Al3Hf (space group I4/mmm), random distribution of hafnium vacancies, D0_22 phase, defects on 25% of Hf sites, or 6.2 per 100 total sites | DFT-PBEsol | shortest distance from Hf to the nearest Hf 3.74 Å | shortest distance from Hf to the nearest Al 2.72 Å | shortest distance from Al to the nearest Al 2.67 Å